RPBE ΔSCF on r2SCAN+rVV10 geometries run on clean (010) face of orthorhombic NiSi (Pnma, shortest axis b), C atom (bonded to 2 H, C and S) of intact adsorbed BuSH, coverage 0.89 per nm² (remark: its lab check passed, but had no case like this; the thin slab distorts; the surface is metastable, as it has a lower form; at best metastable, as a reacted form is lower) finished: binding energy of the C 1s photoemission line (zero at the Fermi level, calibrated using one measured line) = 285.38 eV
r²SCAN run on cubic WN (Pm-3m, no. 221), K_i (remark: not checked against measurements) finished: heat of solution of K from bulk potassium = 6.45 eV
r²SCAN run on amorphous In-Zn oxide (In:Zn = 1:1), Zn atom (bonded to 4 O; 3.75 Å from the defect) at interstitial H (charge -1; as H on metal; nearest metals In at 1.8 Å, In at 2.7 Å, Zn at 2.9 Å, In at 2.9 Å and Zn at 3.5 Å) (remark: not checked against measurements; a learned potential made the glass; the structure isn't a minimum in HSE06; usually not the lowest form at this charge; without the cell's charged background, about 0.2 eV higher per unit of positive charge; with the core hole its sign may differ) finished: initial-state Zn 1s core-level binding energy shift relative to the Zn average in the defect-free film = -0.17 eV, ΔEB(Zn 1s, initial state) with respect to the same site in the defect-free cell = -0.14 eV
r2SCAN+rVV10 run on a-InGaZnO4 terminated by OH at an areal density of 6.9 nm⁻², band of the symmetric Mo-O stretch of O bonded to Mo (one mode per cell) at the reacting site after the step O-H* + MoO2Cl2 → O-MoO2Cl* + HCl, 1.2 nm² cell (remark: such values missed their lab check in r2SCAN+rVV10; one small patch, and a learned potential made the glass; the product may have lower forms) finished: harmonic frequency = 988 cm^-1, vibrational wavenumber in the harmonic approximation with hydrogen exchanged for deuterium = 988 cm^-1
ωB97M(2) with measured sublimation enthalpies and rev-vdW-DF2's formation energy of the solid run on reaction Cu(hfac)(cod)(g) + [Al(N(CH3)2)3]2(g) → CuAl(s) + Al(N(CH3)2)2(hfac)(g) + cod(g) + 4 CH3NCH2(g) + 2 H2(g), cod: 1,5-cyclooctadiene, hfac: hexafluoroacetylacetonate (remark: the same calculation in ωB97M-V missed its lab check) finished: ΔH_rxn(298 K) = 5.78 eV
DD-PBE0 on HSE06 geometries run on wurtzite AlN (P63mc), K on Al's site, charge +1, spin 3/2, about C3v symmetry, nucleus: N with 3 Al at 1.89 to 1.91 Å and 1 K at 2.33 Å, with the most spin, mean of 3 alike (remark: a state with opposed spins is lower; the ground state is unsure) finished: isotropic part of the nitrogen-14 hyperfine tensor = 7.54 MHz, ¹⁴N anisotropic hyperfine constant b (A∥ = a + 2b) = 12.7 MHz, ¹⁴N NQCC = 5.32 MHz, N↑ − N↓ in the atom's Voronoi cell = 0.802 electrons
r2SCAN+rVV10 run on Si(100)-(2×1):H with one H bonded to each Si of every dimer, band of the rock of CH3 bonded to C (mixed with the rock of CH2 bonded to two C; rock of CH2 bonded to C and Si; one mode per cell) at the reacting site after the step Si-H* + Si(nPr)Cl3 → Si-Si(nPr)Cl2* + HCl, 1.2 nm² cell (remark: not checked against measurements; the product may have lower forms) finished: IR intensity per cell with the field normal to the surface = 0.6 km/mol
HSE06 ΔSCF on r2SCAN+rVV10 geometries run on bare InP(110) surface, Si atom (in Cl5Si2; bonded to 3 Cl and Si) of reacted Si2Cl6 (split into Cl5Si2 (on P) and Cl (on In)), coverage 0.68 per nm² (remark: its lab check passed, but had no case like this; other products may be lower) finished: EB(Si 2p3/2) (adsorbate-free surface E_vac = 0, calibrated to one experimental line) = 108.01 eV